Calculated properties

r²SCAN run on ZrNi2Ga contact on AlGaN2(0001) finished: interface energy E_int = 0.90 J/m²
r²SCAN run on Mg3La contact on SiGe(110) finished: interface energy E_int = -0.92 J/m²
r²SCAN run on MoSi2 contact on diamond(110) finished: interface energy E_int = 5.03 J/m²
r²SCAN run on YCu2 contact on ZnS(001) finished: interface energy E_int = -1.65 J/m²
r²SCAN run on HfPd3 contact on GaN(0001) finished: interface energy E_int = 1.60 J/m²
r²SCAN run on Nb3Pb contact on 4H-SiC(000-1) finished: interface energy E_int = 1.43 J/m²
r²SCAN run on NiB contact on Ge(110) finished: interface energy E_int = 0.66 J/m²
r²SCAN run on MoIr3 contact on F-terminated diamond(100) finished: interface energy E_int = -0.97 J/m²
r²SCAN run on YZn on O-terminated diamond(001) finished: interface energy E_int = -7.21 J/m²
r²SCAN run on TiNiGa contact on ZnO(0001) finished: interface energy E_int = -2.61 J/m²
r²SCAN run on NiSi on Si(111), with segregated P finished: interface energy E_int = 1.02 J/m²
r²SCAN run on TiCu2Al contact on AlN(0001) finished: interface energy E_int = 2.33 J/m²